Formula & Space group & Method & Remark & net magnetization [μB per atom] \\
\hline
Ac2FeAlO6 & R-3 & r2SCAN+U & - & 0.00 \\
YBi$_{22}$MoAs$_{8}$Te$_{24}$ & No. 8 & r2SCAN+rVV10 & the magnetic order is undecided & 0.05 \\
NbOsSi$_{2}$ & No. 55 & r2SCAN meta-GGA & - & 0.00 \\
HfAs2O7 & C2 & r2SCAN meta-GGA & - & 0.00 \\